{"formula": "Ge3As4", "sg": "P-43m", "xc": "r2SCAN meta-GGA", "remark": "signs depend on the cell's orientation", "piezoelectric strain tensor component d14 [pC/N]": 8.5}
{"formula": "BiInO3", "sg": "Pna21", "xc": "r2SCAN meta-GGA", "remark": "signs depend on the cell's orientation", "piezoelectric strain tensor component d15 [pC/N]": 2.0, "piezoelectric strain tensor component d24 [pC/N]": -10.0, "piezoelectric strain tensor component d31 [pC/N]": -14.9, "piezoelectric strain tensor component d32 [pC/N]": -0.6, "piezoelectric strain tensor component d33 [pC/N]": 38.2}
{"formula": "bismuth vanadium tetraoxide", "sg": "C2", "xc": "r2SCAN meta-GGA", "remark": "signs depend on the cell's orientation", "piezoelectric strain tensor component d14 [pC/N]": 17.7, "piezoelectric strain tensor component d16 [pC/N]": 57.1, "piezoelectric strain tensor component d21 [pC/N]": 9.8, "piezoelectric strain tensor component d22 [pC/N]": 30.5, "piezoelectric strain tensor component d23 [pC/N]": 8.0, "piezoelectric strain tensor component d25 [pC/N]": 9.7}
{"formula": "Zn4B6O12Se", "sg": "I-43m", "xc": "r2SCAN meta-GGA", "remark": "signs depend on the cell's orientation", "piezoelectric strain tensor component d14 [pC/N]": -0.4}